Computed values

Compound & Space group & Functional & Lowest optical phonon frequency at Γ (imaginary shown as negative) [1/cm] \\
\hline
ScInGa2O6 & R3 & MACE-MPA-0 (machine-learned potential) & 140.9 \\